compound & space group & functional & hole eff. mass (directional harmonic avg.) [m₀] \\
\hline
C₇H₆N₄Te & #2 & MS-PBEl & 3.116 \\